Simulation summary

Lu3Al5O12 garnet (ion: Cu, by: interstitial, directions: 1) was studied in a search for hops corrected in HSE06 (with a learned potential, which alone relaxed some or all structures), where its HSE06-calculated migration energy Em of Cu_i along the easiest route equals 0.52 eV.

Within a search for hops corrected in HSE06 (with a learned potential, which alone relaxed some or all structures), Mn2Sc2O7 (space group Fd-3m, #227) (ion: Cu, by: interstitial, directions: 1) is found to have a HSE06-calculated migration energy Em of Cu_i along the easiest route of 1.75 eV.

Mg2Sc2Hf2O9 (space group P-3c1) (ion: Cu, by: interstitial, directions: 1) was studied in HSE06 (on a learned potential's structures, which DFT didn't relax again where its forces were small, with any size correction from that potential's own relaxations, and in HSE06's lattice), where its HSE06-calculated migration energy Em of Cu_i along the easiest route equals 1.69 eV.

Within HSE06 (on a learned potential's structures, which DFT didn't relax again where its forces were small, with any size correction from that potential's own relaxations, and in HSEsol's lattice), Nd3Si6N11 (space group P4bm, #100) (ion: Cu, by: interstitial, directions: 1) is found to have a HSE06-calculated migration energy Em of Cu_i along the easiest route of 3.92 eV.

Within HSE06 (on a learned potential's structures, which DFT didn't relax again where its forces were small, with any size correction from that potential's own relaxations, and in HSE06's lattice), La5Al3Ti3O18 (space group C2/m, #12) (ion: Cu, by: interstitial, directions: 1) (remark: here with no correction for the supercell's size) is found to have a HSE06-calculated migration energy Em of Cu_i along the easiest route of 5.45 eV.

La12Mo11O36 (space group P-1, #2) (ion: Cu, by: interstitial, directions: 1) was studied in a search for hops corrected in HSE06 (with a learned potential, which alone relaxed some or all structures), where its HSE06-calculated migration energy Em of Cu_i along the easiest route equals 2.97 eV.

Mg2Ge3O8 (space group Pmn2_1, #31) was studied in HSE06 (on a learned potential's structures, which DFT didn't relax again where its forces were small, with any size correction from that potential's own relaxations, and in HSE06's lattice), where its HSE06-calculated migration energy Em of Cu_i along the easiest route equals 0.74 eV.

YBiAl2O6 (space group R3, #146) (ion: Cu, by: interstitial, directions: 1) was studied in a search for hops corrected in HSE06 (with a learned potential, which alone relaxed some or all structures) (remark: here with no correction for the supercell's size), where its HSE06-calculated migration energy Em of Cu_i along the easiest route equals 1.13 eV.

Mn3V2O8 (space group P4_332, #212) (ion: Cu, by: interstitial, directions: 1) was studied in HSE06 (on a learned potential's structures, which DFT didn't relax again where its forces were small, with any size correction from that potential's own relaxations, and in HSE06's lattice), where its HSE06-calculated migration energy Em of Cu_i along the easiest route equals 1.55 eV.

Within a search for hops corrected in HSE06 (with a learned potential, which alone relaxed some or all structures), SrGe4O9 (space group P321, #150) (ion: Cu, by: interstitial, directions: 1) (remark: here with no correction for the supercell's size) is found to have a HSE06-calculated migration energy Em of Cu_i along the easiest route of 1.13 eV.

Within HSE06 (on a learned potential's structures, which DFT didn't relax again where its forces were small, with any size correction from that potential's own relaxations, and in HSE06's lattice), GaAlO3 (space group R3c) (ion: Cu, by: interstitial, directions: 1) is found to have a HSE06-calculated migration energy Em of Cu_i along the easiest route of 2.04 eV.

Sr2ZnHfO5 (space group Ima2, #46) (ion: Cu, by: interstitial, directions: 1) was studied in a search for hops corrected in HSE06 (with a learned potential, which alone relaxed some or all structures), where its HSE06-calculated migration energy Em of Cu_i along the easiest route equals 0.7 eV.

Within a search for hops corrected in HSE06 (with a learned potential, which alone relaxed some or all structures), Y2Ni2O7 (space group Fd-3m, #227) (ion: Cu, by: interstitial, directions: 1) is found to have a HSE06-calculated migration energy Em of Cu_i along the easiest route of 2.48 eV.

MnV3O7 (space group Pnma, #62) (ion: Cu, by: interstitial, directions: 1) was studied in a search for hops corrected in HSE06 (with a learned potential, which alone relaxed some or all structures), where its HSE06-calculated migration energy Em of Cu_i along the easiest route equals 0.26 eV.

Within a search for hops corrected in HSE06 (with a learned potential, which alone relaxed some or all structures), ScGaO3 (space group P6_3cm, #185) (ion: Cu, by: interstitial, directions: 1) is found to have a HSE06-calculated migration energy Em of Cu_i along the easiest route of 0.63 eV.

Within HSE06 (on a learned potential's structures, which DFT didn't relax again where its forces were small, with any size correction from that potential's own relaxations, and in HSE06's lattice), LaBiAl2O6 (space group R3, #146) (ion: Cu, by: interstitial, directions: 1) is found to have a HSE06-calculated migration energy Em of Cu_i along the easiest route of 2.09 eV.